compound; space group; system; theory; remark; result
AgInSiS4; I-4; -; r²SCAN; -; "position of the strongest Raman peak 278 1/cm; strongest Raman peak area as % of total spectral area 58; Raman scattering efficiency of the most intense mode 2400 ×10⁻⁹ per cm per sr; combined scattering efficiency of all Raman-active modes 4200 ×10⁻⁹ per cm per sr; isotropic average of the electronic dielectric tensor 5.41"
K3NaCr2O8; C2/c; -; r²SCAN; -; "RMS atomic displacement (K, a axis, 298 K) 0.165 Å; K rms displacement from equilibrium along b, ⟨u_b²⟩^(1/2), at 298 K 0.145 Å; 298 K rms displacement ⟨u_c²⟩^(1/2) of potassium atoms 0.130 Å; RMS atomic displacement (Na, a axis, 298 K) 0.113 Å; Na rms displacement from equilibrium along b, ⟨u_b²⟩^(1/2), at 298 K 0.118 Å; 298 K rms displacement ⟨u_c²⟩^(1/2) of sodium atoms 0.127 Å"
Ga4Cr2O9; P-3c1; calculated at 300 K; r2SCAN+U; -; "ω at 50% κph accumulation (100 nm grains) 104 1/cm; ω at 90% κph accumulation (100 nm grains) 233 1/cm"
ScFe4Al8; I4/mmm; Al 2p core level, reference: aluminium, in space group 225; r²SCAN; -; "binding energy below the Fermi energy 72.10 eV; core-level shift -0.60 eV; initial-state core-level shift -0.85 eV; final-state part of the XPS binding energy shift 0.26 eV"
BaCuPS4; I-4; -; r²SCAN; -; "powder SHG coefficient 34.0 pm/V; max. d_SHG (all polarizations parallel) 46.5 pm/V; Miller's delta 0.438 pm/V"
MgSn2O3; Pnma; -; r²SCAN; -; specific heat capacity at constant volume cV (T = 298 K) 0.397 J/(g K)
Na2O2; P-62m; -; HSE; -; "high-frequency dielectric constant 2.29; refr. index 1.51; birefringence Δn 0.175; sub-bandgap reflectance 0.042; αe 3.48 Å³ per formula unit"
PbSe2; I4/mcm; -; r2SCAN+SOC; The undoped crystal's own electrons and holes change the coefficient by 10 μV/K or more up to 10²⁰ per cm³ at 300 K, up to 10²⁰ at 600 K and up to 10²⁰ at 900 K, and the second set's often at heavier doping and lower temperature too. Those values, of which some even have their sign reversed, hang on the overlap, and on giving electrons and holes the same relaxation time. r2SCAN can close a real gap. HSE06 gives these bands no gap; "undoped electrical conductivity over relaxation time along the a axis at 300 K 8.0 ×10¹⁸ per Ω m s; undoped electrical conductivity over relaxation time along the a axis at 600 K 12 ×10¹⁸ per Ω m s; undoped electrical conductivity over relaxation time along the a axis at 900 K 18 ×10¹⁸ per Ω m s; relaxation-time-normalized electrical conductivity of the undoped crystal parallel to the c axis at 300 K 7.5 ×10¹⁸ per Ω m s; relaxation-time-normalized electrical conductivity of the undoped crystal parallel to the c axis at 600 K 9.3 ×10¹⁸ per Ω m s; relaxation-time-normalized electrical conductivity of the undoped crystal parallel to the c axis at 900 K 12 ×10¹⁸ per Ω m s"
MgAl2SiN4; I-42m; -; r²SCAN; -; "vibrational free energy at 50 K 99 meV per atom; vibrational free energy at 100 K 99 meV per atom; vibrational free energy at 200 K 96 meV per atom; vibrational free energy at 298 K 88 meV per atom; vibrational free energy at 600 K 34 meV per atom; vibrational free energy at 1000 K -87 meV per atom"
H3O2; C2/c; -; r2SCAN+rVV10; -; "RMS atomic displacement (H, a axis, 298 K) 0.226 Å; H rms displacement from equilibrium along b, ⟨u_b²⟩^(1/2), at 298 K 0.234 Å; 298 K rms displacement ⟨u_c²⟩^(1/2) of hydrogen atoms 0.204 Å; RMS atomic displacement (O, a axis, 298 K) 0.200 Å; O rms displacement from equilibrium along b, ⟨u_b²⟩^(1/2), at 298 K 0.215 Å; 298 K rms displacement ⟨u_c²⟩^(1/2) of oxygen atoms 0.176 Å"
Gd3Al5O12 garnet; -; XPS Al 2p3/2 signal; HSE; -; binding energy EB (E_VBM = 0) 70.46 eV
Cs2Rb2ZnAs2; R-3m; -; r2SCAN+rVV10; -; "root-mean-square displacement of Cs along one axis at 0 K 0.053 Å; root-mean-square displacement of Rb along one axis at 0 K 0.062 Å; root-mean-square displacement of Zn along one axis at 0 K 0.054 Å; root-mean-square displacement of As along one axis at 0 K 0.056 Å"
CrPSe2S2; C2/m; at 300 K; r2SCAN+rVV10; -; "v_median of heat carriers along the axis of smallest κ 1.3 km/s; median τph (heat carriers, lowest-κ direction) 49 ps"
K2LiTiAs2; Ibam; calculated at 600 K; r2SCAN+rVV10; -; "phonon thermal conductivity (κph) 1.6 W/m-K; kL (no isotope scattering) 1.6 W/m-K; lattice thermal conductivity κL for 100 nm grains 1.4 W/m-K; phononic thermal diffusivity 1.0 mm²/s; volumetric heat capacity at constant volume 1.62 MJ/(m³ K); mode-heat-capacity-weighted average anharmonic linewidth as a percentage of frequency 3.0"
La4Sb3; I-43d; -; r2SCAN+rVV10; -; "average on-site IFC (La) 74 N/m; average on-site IFC (Sb) 89 N/m"
Ga7AlP8; F-43m; electrons in the conduction band; r2SCAN+SOC; -; "Seebeck coefficient (1e+18 cm⁻³ doping, 600 K) -614 uV/K; Seebeck coefficient (1e+19 cm⁻³ doping, 600 K) -417 uV/K; Seebeck coefficient (1e+20 cm⁻³ doping, 600 K) -226 uV/K; Seebeck coefficient (1e+21 cm⁻³ doping, 600 K) -96 uV/K"
Eu4OCl6; P63mc; -; r2SCAN+rVV10; -; "average on-site IFC (Eu) 94 N/m; average on-site IFC (O) 130 N/m; average on-site IFC (Cl) 56 N/m"
BaGaAlO4; C2; -; r²SCAN; -; "average on-site IFC (Ba) 88 N/m; average on-site IFC (Ga) 394 N/m; average on-site IFC (Al) 464 N/m; average on-site IFC (O) 247 N/m"
Rb6CaI8; R-3; -; r2SCAN+rVV10; -; "average on-site IFC (Rb) 24 N/m; average on-site IFC (Ca) 63 N/m; average on-site IFC (I) 31 N/m"
InOBr; Pmmn; calculated at 600 K; r2SCAN+rVV10; -; "50% quantile of the κL-weighted phonon frequency distribution 64 1/cm; 90% quantile of the κL-weighted phonon frequency distribution 350 1/cm"
Na2CrH2F8; C2/m; -; r2SCAN+U; without LO-TO splitting; highest-frequency Γ mode without LO–TO splitting 3200 1/cm
RbFe2S3; Cmcm; -; r²SCAN; -; formation enthalpy -0.9 eV per atom
SnSb2Te4; R-3m; hole-type charge carriers; HSE06+SOC; -; "Seebeck coefficient (1e+18 cm⁻³ doping, 600 K) 164 uV/K; Seebeck coefficient (1e+19 cm⁻³ doping, 600 K) 314 uV/K; Seebeck coefficient (1e+20 cm⁻³ doping, 600 K) 191 uV/K; Seebeck coefficient (1e+21 cm⁻³ doping, 600 K) 60 uV/K"
KC3O4N3; C2/m; hole-type charge carriers; r2SCAN+SOC; The undoped crystal's own electrons and holes change the coefficient by 10 μV/K or more up to 10¹⁸ per cm³ at 900 K, and the second set's often at heavier doping and lower temperature too. Those values hang on the gap, and on giving electrons and holes the same relaxation time. r2SCAN usually makes a gap too narrow. HSE06 gives these bands a gap of 1.61 eV; "maximum PF/τ at 300 K 4.6 ×10¹⁰ W/(m K² s); maximum PF/τ at 600 K 11 ×10¹⁰ W/(m K² s); maximum PF/τ at 900 K 15 ×10¹⁰ W/(m K² s)"